First-principles data

a-Si3N4 (NH2 areal density = 4.3 nm⁻², NH areal density = 4.3 nm⁻²), etch step (*N)SiF3 + HF(g) + HF(g) → *NH + HF(g) + SiF4(g) (HF breaking the last Si-N back bond, with a second HF as the proton's relay; once the site has reacted with 2 HF; the site also has a dative bond to *NH2), at the Si that starts bonded to F at 1.61, F at 1.61, F at 1.63, N at 1.73 and N at 2.15 Å, whose 1.73 Å bond breaks, 1.16 nm² cell by r²SCAN+rVV10 (remark: not checked against measurements; one patch of a glass that a learned potential made; one site of one small amorphous model; the surface is metastable, as it has a lower form) => co-adsorption energy of both molecules before reaction (negative if bound) -1.49 eV
Ge, substitutional Cd atom, in its lowest form at each charge by hybrid DFT (HSE06) => lowest principal value of the elastic dipole (positive if it expands the crystal) (charge 0) 2.6 eV, middle principal value of the elastic dipole (positive if it expands the crystal) (charge 0) 2.6 eV, highest principal value of the elastic dipole (positive if it expands the crystal) (charge 0) 10.1 eV
amorphous In-Ga-Zn-O (In:Ga:Zn = 3:2:1), O atom (bonded to 2 In and 1 Ga; to 3 In and 1 Ga without the defect; 3.83 Å from the defect) at an O vacancy holding one H (charge -1; as H on metal; the missing O was bonded to 2 In and 2 Ga; nearest metals Ga at 1.6 Å, Ga at 1.7 Å, In at 2.5 Å, In at 2.9 Å and In at 3.5 Å) by DFT (r2SCAN) (remark: such values missed their lab check; a learned potential made the glass; metals trap two of the electrons, and in HSE06 such forms are almost never as stable as charge +1; includes a lasting rearrangement of the glass) => quadrupole coupling C_Q of ¹⁷O 5.14 MHz, field-gradient asymmetry η 0.22
rutile GeO2 in P42/mnm, vacancy of Ge, net spin 2 μB at charge 0 and 1 μB at charge -1 by HISS (remark: the same atoms are lower as another defect; such values missed their lab check) => emission width at 0 K (electron capture at charge 0) 0.69 eV, emission width at 0 K (hole capture at charge -1) 0.56 eV
ordered Hf0.5Zr0.5O2 in Pc, Sc dopant on a Hf site neighboring H at an interstitial site, polar orthorhombic phase, Hf and Zr in alternate (001) planes, charge 0, atom: Sc with 7 O at 2.10 to 2.27 Å and 1 H at 2.37 Å, part of the defect by DFT (r2SCAN) => Bader charge of Sc (ground state) 2.11 e
zinc blende Si0.5Ge0.5, Sn dopant on a Ge site neighboring a missing Si atom, an ordered alloy, charge -1, spin 1/2, about Cs symmetry, nucleus: Si with 4 Ge at 2.39 to 2.40 Å, 7.14 Å from the atom with the most spin, mean of 2 alike by hybrid DFT (HSE06) (remark: sensitive to the k-mesh) => net spin on the atom (in its Voronoi cell) 0.012 electrons, net s spin on the atom (in its PAW sphere) 0.001 electrons, net p spin on the atom (in its PAW sphere) 0.005 electrons
SiO2/4H-SiC(11-20) interface with one nearby Si atom replaced by C, 2.0 Å into the amorphous SiO2 from interface 2, at a site bonded to 1 C + 3 O by hybrid DFT (HSE06) (remark: one site in one model; one charge is only metastable; includes a wider rearrangement of the stack; not converged with the cell's size; its depth differs with its charge; this method missed its lab check; includes rebonding) => vertical level above valence band of 4H-SiC (charge -1 to 0) 1.62 eV, relaxation energy after the vertical transition (charge -1 to 0) 1.64 eV, mass-weighted displacement ΔQ between the charge states (0/-1) 10.1 amu^½ Å
zinc blende ZnS in F-43m, Mn at an interstitial site by hybrid DFT (HSE06) (remark: a lower state may be missing; this method missed its lab check on levels) => zero phonon line (hole capture at charge +1) 2.32 eV, relaxation energy (hole capture at charge +1) 1.00 eV, mean phonon energy (hole capture at charge +1) 25 meV, lower bound on the Huang Rhys factor (hole capture at charge +1) 39.7, classical barrier to nonradiative capture (hole capture at charge +1) 0.44 eV, emission peak if radiative (hole capture at charge +1) 1.32 eV
H diffusion along the coincidence interface of W(001) with TiN(001), matched at 8:9 surface cells, rotated by 45°, TiN strained by -0.2% and -0.2% by DFT (PBEsol) (remark: the same calculation in r2SCAN missed its lab check; an idealized interface) => activation energy including any defect formation (along [010]) 0.55 eV, activation energy including any defect formation (along [-100]) 0.55 eV, activation energy in the easiest direction minus the bulk's 0.34 eV, activation energy in the easiest direction minus the bulk's, plus the segregation energy -0.84 eV
hydrogen-terminated silicon (111) with one Si-H bond per top-layer atom, etch step (*Si)Si(OH)3 + H(g) → *Si• + SiH(OH)3(g) (H• breaking the last Si-Si back bond), 1.15 nm² cell by rev-vdW-DF2//r²SCAN+rVV10 (remark: not checked against measurements) => adsorption energy before reaction (negative if bound) -0.07 eV, reaction energy (from the separated reactants to the separated products) -0.99 eV, reaction energy (from the separated reactants to the adsorbed products, before desorption) -1.36 eV, desorption energy of the gaseous product 0.37 eV
alpha-cristobalite SiO2 (101) surface carrying 4.9 × 10¹⁴ single silanols/cm², band of the torsion of OH bonded to Mo (mixed with the motion of the slab's own bonds; one mode per cell) at the reacting site after the step O-MoCl4* + H2O → O-MoCl3(OH)* + HCl (earlier: MoCl5 binds at O-H and loses Cl as HCl), 1.6 nm² cell by DFT (PBEsol) (remark: not checked against measurements; the product may have lower forms; less sure, as it couples to atoms that were held) => infrared intensity (per cell, field normal to the surface) 54 km/mol
sphalerite-structure AlN:(Mg,W) with 37.5 at.% Mg and 12.5 at.% W relative to all cations, stress-free, one quasi-random Al24Mg18W6N48 cell by HSE06 on r²SCAN+rVV10 geometries (remark: not checked against measurements) => highest filled level relative to the wurtzite phase's (aligned at the anions) -0.08 eV, lowest empty level relative to the wurtzite phase's (aligned at the anions) 0.56 eV
rutile SnO2 in P42/mnm, Cu dopant on a Sn site, net spin 2 μB at charge -1 and 1 μB at charge -2 by HISS (remark: such values missed their lab check) => emission width at 0 K (hole capture at charge -2) 0.53 eV
monoclinic HfO2, C dopant on an O site neighboring a La dopant on a Hf site, charge 0, spin 1/2, on the O site with 4 Hf at a mean 2.20 Å, about C1 symmetry, nucleus: O with 1 C at 1.40 Å and 3 Hf at 2.21 to 2.38 Å, 1.4 Å from the atom with the most spin by r²SCAN on HSE06 geometries (remark: in a test radical the isotropic part was over 25% off the all-electron value) => isotropic ¹⁷O hyperfine coupling a -34.8 MHz, axial ¹⁷O hyperfine coupling b (A∥ = a + 2b) -30.8 MHz
reactant complex of the gas-phase protolysis Ti(N(CH3)2)2Cl2 + N2H4 → Ti(N(CH3)2)2(NH2NH)Cl + HCl, singlet by PW6B95-D3(BJ)//ωB97X-D3(BJ) (remark: not checked against measurements) => enthalpy at 298 K relative to the separated reactants -60.0 kJ/mol
gas-phase oxidative-addition pathway from MoI4 + CH3OH to MoH(CH3O)I4 by ωB97X-D3(BJ) => reaction entropy at 298 K and 1 bar -152.4 J/(mol K), zero-point contribution to the reaction enthalpy -5.0 kJ/mol